Calculations on Sn2PbCdS4 (Cmmm) with PET-OMat-S (machine-learned potential) (remark: without LO-TO splitting) yield a highest zone-center phonon frequency of 229 cm-1. With DFT-PBEsol, we obtain for MnPd3Ni4 (I4/mmm) (remark: without LO-TO splitting) a highest zone-center phonon frequency of 267 cm-1. Calculations on LaPdSi2 (Cmcm) with DFT-HSE06 (remark: without LO-TO splitting) yield a highest zone-center phonon frequency of 337 cm-1. Calculations on Ni2Cu2Sn3 (Amm2) with DFT-PBEsol (remark: without LO-TO splitting) yield a highest zone-center phonon frequency of 229 cm-1.